First-principles data

CdGa$_{4}$Sb$_{4}$S [R3m], (11$\bar{2}$0) slab by r²SCAN+rVV10 → surface energy 0.64 J/m2
ordered Hg$_{0.5}$Cd$_{0.25}$Zn$_{0.25}$S [I$\bar{4}$], temperature: 600, bands: hse06, carriers: electrons, doping: 19 by strained cells' levels (r²SCAN, without spin-orbit coupling) → electrons' deformation potential 4.7 eV
BaAu$_{2}$SiS$_{4}$ [I222] by HSE06 → volume 25.1 Å³/atom
Ag$_{2}$BiCuTe$_{4}$ [I$\bar{4}$2m] by r²SCAN+rVV10 → volume 31.4 Å³/atom
cubic NpPd$_{3}$ by r2SCAN → energy of formation -0.72 eV/atom
Mo$_{2}$GaC MAX phase by r²SCAN, for the best-conducting or the mean polarisation (remark: above a zero of ε1 at 1.04 eV that is too damped to count) → energy of the lowest plasmon for the best-conducting or the mean polarisation 22.98 eV
AgVTeO$_{6}$ [P$\bar{3}$1c] by r²SCAN+U → volume 12.6 Å³/atom
YTlSn [Cmcm] by r²SCAN+rVV10 → energy of formation -0.54 eV/atom
Li2ZnGeO4 [Pc] by HSE06 → electronic permittivity 2.95, lowest optical vibration at Γ 120 cm⁻¹, highest vibration at Γ, with the longitudinal shift 826 cm⁻¹
MnCoGe$_{4}$ [I4/m] by Meep, on r²SCAN → contrast of the mask's dense lines 91.2 %, mask's difference in best focus between two pitches 12.6 nm
Pb$_{3}$S$_{2}$Cl$_{2}$ [C2/m] by HSE06 with spin-orbit coupling → inversion energy by HSE06 (negative if inverted) 1.99 eV, band gap by HSE06 with spin-orbit coupling 1.92 eV, topological band gap by HSE06 0.00 eV
Cu$_{2}$TiTe$_{3}$ [C2/m] by r²SCAN+rVV10 → energy of formation -0.48 eV/atom